Simulation summary

formula & symmetry & theory & shear modulus [GPa] & tensile modulus [GPa] \\
\hline
W$_3$ReB$_2$ & Fmm2 & r2SCAN meta-GGA & 171.4 & 444 \\
ZrAuAl & P6$_3$/mmc & r2SCAN meta-GGA & 68 & 174 \\